LiLa4CuO8 (Cmmm), (131) slab, another termination; r2SCAN; E_surf: 1.15 J/m²
ordered Cd0.5Zn0.5Te (I-42d); a photovoltaic cell's simulation (drift-diffusion, with HSE06's gap and AMSET on r2SCAN's bands); PCE under the lamp: 24.7 %; PV cell fill factor in lamplight: 76 %; short-circuit current per unit incident power under lamp illumination: 450 mA/W; Voc (lamp illumination): 0.72 V
TlV4O8 (Cm); G0W0@HSE06; minimum spin-conserving direct band gap (HSE06+G0W0): 1.30 eV; spin splitting of the conduction band edge (HSE06+G0W0): 0.38 eV; G0W0 quasiparticle band gap with an HSE06 starting point: 1.25 eV; valence band edge spin splitting (HSE06+G0W0): 2.05 eV
oldhamite (CaS); diffusion Monte Carlo on cohesion (with LDA's fixed nodes, against r2SCAN); cohesive energy correction ΔE_coh from diffusion quantum Monte Carlo: -0.14 eV per atom